DFT results

With DFT (PBEsol), we obtain for Au$_3$Pd$_3$V$_2$ (No. 69) (remark: doubtful: the cell and its end members may not have kept one structure) a mixing enthalpy with respect to Pm-3m VPd$_3$ and Pm-3m VAu$_3$ of -20.04 meV per atom.